DFT results

formula & case & theory & remark & largest displacement of a host atom [Å] & strain energy of the host lattice [eV] \\
\hline
subsurface interstitial P under the Si/Ti-terminated C54-TiSi2(131) surface & axes a < b < c, 1.4 P atoms/nm², most stable site up to 2.15 Å deep & rev-vdW-DF2 & a host atom moved far off its site; metastable, as a structure with a displaced host atom lies over 1 eV lower & 1.45 & 3.37 \\